Compound  Space group  Case  Functional  Remark  Result
monoclinic ZrTiTa₂Si₃Ge  Pm, No. 6  1/1 SL  MS2  doubtful: it includes the strain energy of another functional's geometry  formation energy per atom -0.30 eV atom⁻¹
Zr2TaTiSi4  Pm  1 + 1 superlattice  PET-MAD-S 1.6 (machine-learned potential)  -  B0 146 GPa
rock-salt CsBr  -  -  GGA-PBEsol  -  highest Γ-point phonon frequency of the simulation cell 72.60 1/cm
trigonal MgCdZn₂O₄  P3m1, No. 156  1/1 SL  SevenNet-0 (machine-learned potential)  -  Voigt–Reuss–Hill shear modulus 31.64 GPa; polycrystalline Young's modulus (Hill) 86.86 GPa; C11 156.2 GPa; C12 90.13 GPa; C13 86.96 GPa; C33 185.1 GPa
MoWS2Se2  P3m1  2 + 2 superlattice  PBE+D3(BJ)  -  mean atomic volume 18.5 A^3/atom
ScGaS₃  -  ultrathin sheet, bilayer, 0° twist, S atop S  PET-OMat-S+D3(BJ) (machine-learned potential)  -  interlayer binding energy of the bilayer 0.335 J m⁻²
ordered GaTe₀.₅Se₀.₅  -  ultrathin sheet, bilayer, one layer rotated by 180°, Te at the hollow site  LDA+SOC  doubtful  ionization energy 5.37 eV
trigonal TiMoSiGe  P3m1, No. 156  1/1 SL  WC  -  electronic density of states near the Fermi level (within about 0.4 eV) 0.597 states/eV per atom
monoclinic ZrWSn₂S₈  C2/m, No. 12  -  DFT-LDA  -  theoretical Eg 0.00 eV
BiSbTe₃  -  ultrathin sheet  PBE+D3  -  formation energy per atom -0.11 eV atom⁻¹
Nb2Mo2W2IrPt  P1  4 + 4 superlattice  PW91  doubtful: it includes the strain energy of another functional's geometry  formation energy per atom -0.18 eV atom⁻¹
monoclinic LaScTaNbO₈  Cm, No. 8  2/2 SL  r2SCAN+D3(BJ)-ATM  doubtful: it includes the strain energy of another functional's geometry  formation energy per atom -3.37 eV atom⁻¹